Calculated properties

According to r²SCAN, La5Zn2Ga (I4/mcm, #140) has an electrons per atom (filled shells, Ga 4s) of 1.2, a band centre from the Fermi level (filled shells, Ga 4s) of -5.75 eV, an electrons per atom (filled shells, Ga 4p) of 2.2 and a band centre from the Fermi level (filled shells, Ga 4p) of -1.19 eV.
At the r²SCAN level, lithium metaborate dihydrate (LiB(OH)4) (Pbca, #61) shows an electrons per atom (filled shells, H 1s) of 0.4, a band centre from the valence band top (filled shells, H 1s) of -5.85 eV, an electrons per atom (filled shells, B 2p) of 1.1, a band centre from the valence band top (filled shells, B 2p) of -5.21 eV, an electrons per atom (filled shells, O 2p) of 5.0 and a band centre from the valence band top (filled shells, O 2p) of -2.89 eV.
According to r²SCAN, Fe3GaN (R-3m, #166) has an electrons per atom (filled shells, Fe 3d) of 6.7, a band centre from the Fermi level (filled shells, Fe 3d) of -2.95 eV, an electrons per atom (filled shells, Ga 4s) of 1.3, a band centre from the Fermi level (filled shells, Ga 4s) of -7.92 eV, an electrons per atom (filled shells, Ga 4p) of 2.6 and a band centre from the Fermi level (filled shells, Ga 4p) of -3.93 eV.
According to r²SCAN, Sc8CN3S3 (R-3m, #166) has an electrons per atom (filled shells, Sc 3d) of 1.7, a band centre from the Fermi level (filled shells, Sc 3d) of -3.12 eV, an electrons per atom (filled shells, C 2p) of 3.5, a band centre from the Fermi level (filled shells, C 2p) of -2.59 eV, an electrons per atom (filled shells, N 2p) of 4.3 and a band centre from the Fermi level (filled shells, N 2p) of -4.17 eV.
According to r²SCAN, Y3Tl5 (Cmcm) has an electrons per atom (filled shells, Y 4d) of 2.0, a band centre from the Fermi level (filled shells, Y 4d) of -2.02 eV, an electrons per atom (filled shells, Tl 6s) of 1.3, a band centre from the Fermi level (filled shells, Tl 6s) of -6.72 eV, an electrons per atom (filled shells, Tl 6p) of 2.0 and a band centre from the Fermi level (filled shells, Tl 6p) of -2.53 eV.
According to r²SCAN, HfZnAl (P63/mmc, #194) has an electrons per atom (filled shells, Hf 5d) of 3.4, a band centre from the Fermi level (filled shells, Hf 5d) of -2.25 eV, an electrons per atom (filled shells, Zn 3d) of 9.9, a band centre from the Fermi level (filled shells, Zn 3d) of -7.69 eV, an electrons per atom (filled shells, Al 3p) of 2.8 and a band centre from the Fermi level (filled shells, Al 3p) of -3.14 eV.
At the r²SCAN level, SrYCuSe2S (Cmcm, #63) shows an electrons per atom (filled shells, Y 4d) of 1.9, an electrons per atom (filled shells, Cu 3d) of 9.7, a band centre from the valence band top (filled shells, Cu 3d) of -1.86 eV, an electrons per atom (filled shells, Se 4p) of 5.0, a band centre from the valence band top (filled shells, Se 4p) of -2.53 eV and an electrons per atom (filled shells, S 3p) of 5.0.
According to r²SCAN, AgSbF4 (I41md, #109) has an electrons per atom (filled shells, F 2p) of 5.6 and a band centre from the valence band top (filled shells, F 2p) of -4.80 eV.
At the r²SCAN level, YIr2AlB (Cmcm, #63) shows an electrons per atom (filled shells, B 2p) of 2.4 and a band centre from the Fermi level (filled shells, B 2p) of -3.70 eV.
At the r²SCAN level, UAsP (P4/nmm, #129) shows an electrons per atom (filled shells, U 6d) of 2.8, an electrons per atom (filled shells, U 5f) of 2.9, a band centre from the Fermi level (filled shells, U 5f) of -0.90 eV, an electrons per atom (filled shells, As 4s) of 1.6, a band centre from the Fermi level (filled shells, As 4s) of -10.81 eV and an electrons per atom (filled shells, As 4p) of 3.2.
At the r²SCAN+rVV10 level, Rb2AuIBr6 (P21/c, #14) shows an electrons per atom (filled shells, Br 4p) of 5.4 and a band centre from the valence band top (filled shells, Br 4p) of -1.74 eV.
At the r²SCAN+U level, CsFeInF6 (C2, #5) shows an electrons per atom (filled shells, In 5p) of 0.5, a band centre from the valence band top (filled shells, In 5p) of -5.95 eV, an electrons per atom (filled shells, F 2p) of 5.7 and a band centre from the valence band top (filled shells, F 2p) of -4.96 eV.
According to r²SCAN, Zr5Mn4In (P4/mmm) has an electrons per atom (filled shells, In 5p) of 2.3 and a band centre from the Fermi level (filled shells, In 5p) of -2.74 eV.
At the r²SCAN level, LaNiCuSi2 (I-4m2) shows an electrons per atom (filled shells, La 5d) of 2.4, a band centre from the Fermi level (filled shells, La 5d) of -2.76 eV, an electrons per atom (filled shells, La 4f) of 0.2, a band centre from the Fermi level (filled shells, La 4f) of -2.12 eV, an electrons per atom (filled shells, Ni 3d) of 8.9 and a band centre from the Fermi level (filled shells, Ni 3d) of -1.89 eV.
According to r²SCAN, Sr3Zn3In (Cmcm, #63) has an electrons per atom (filled shells, Zn 3d) of 10, a band centre from the Fermi level (filled shells, Zn 3d) of -7.39 eV, an electrons per atom (filled shells, In 5s) of 1.6, a band centre from the Fermi level (filled shells, In 5s) of -5.36 eV, an electrons per atom (filled shells, In 5p) of 3.7 and a band centre from the Fermi level (filled shells, In 5p) of -1.64 eV.
At the r²SCAN+U+rVV10 level, CsTlFe2I8 (P-3, #147) shows an electrons per atom (filled shells, Cs 5p) of 6.0, a band centre from the valence band top (filled shells, Cs 5p) of -7.72 eV, an electrons per atom (filled shells, Tl 6s) of 1.9, a band centre from the valence band top (filled shells, Tl 6s) of -3.86 eV, an electrons per atom (filled shells, Tl 6p) of 1.0 and an electrons per atom (filled shells, Fe 3d) of 6.1.